Computed values

With PET-OMAD-S (machine-learned potential), we obtain for monoclinic SiSe2 (space group Cc) an arithmetic mean of the Voigt and Reuss shear moduli of 13.59 GPa, a VRH-averaged elastic modulus E of 33.08 GPa, a Poisson's ratio (Voigt–Reuss–Hill average) of 0.217, an aggregate compressional wave velocity VP of 3.128 km/s, a vt (polycrystal) of 1.881 km/s and a Debye temperature derived from elastic moduli of 207.0 K.
With PET-OMat-S (machine-learned potential), we obtain for hexagonal WMoVC3 (space group P-6) an arithmetic mean of the Voigt and Reuss shear moduli of 208.5 GPa, a VRH-averaged elastic modulus E of 520.0 GPa, a c11 of 591.7 GPa, a c12 of 183.5 GPa, a c13 of 191.5 GPa and a c33 of 793.4 GPa.
Calculations on cubic TiV2Ir (space group F-43m) with SevenNet-0 (machine-learned potential) yield an arithmetic mean of the Voigt and Reuss shear moduli of 31.42 GPa, a VRH-averaged elastic modulus E of 89.83 GPa, a c11 of 253.9 GPa, a c12 of 192.3 GPa, a c44 of 31.83 GPa and a Poisson's ratio (Voigt–Reuss–Hill average) of 0.430.
With PET-OMAD-S (machine-learned potential), we obtain for AgInTeSe (space group P1) an arithmetic mean of the Voigt and Reuss shear moduli of 23.94 GPa, a VRH-averaged elastic modulus E of 63.44 GPa, a highest Γ-point phonon frequency of the simulation cell of 148.9 cm^-1, a formation energy referenced to the R-3m phases of AgInSe2 and AgInTe2 of 11.49 meV/atom, a Poisson's ratio (Voigt–Reuss–Hill average) of 0.325 and an aggregate compressional wave velocity VP of 3.521 km/s.